Calculated properties

formula	system	method	remark	width of a shear stacking boundary according to the Frenkel-Kontorova model [nm]
parallel bilayer MoSi2N4, AbBcBbA BcCaCcB → AbBcBbA CaAbAaC sliding	in-plane lattice strained +4% along both axes, site letters run upward, cations lowercase and anions uppercase	r2SCAN+rVV10	this method missed its lab check	6.13